DFT results

Na3PO4 [I-42m] (in the Ag3PO4 lattice) was studied in HSE06+BSE, where its electron–hole binding energy of the lowest direct excitonic state equals 1.297 eV and its refractive index at λ = 589 nm from the Bethe–Salpeter equation equals 1.565. Experimentally, unstrained Na3PO4 (P-421c) has a refractive index of 1.499 (at 589 nm, middle principal value).